Computed values

Σ11 (113) symmetric tilt grain boundary about the [1-10] axis in fluorite CoSi$_2$, with Ta substituting for Si, solute concentration per unit boundary area: 1.07 nm⁻²
functional: RPBE
remark: not checked against measurements
segregation energy from the same sort of site in bulk CoSi$_2$ (negative if bound) at the most stable site: -0.49 eV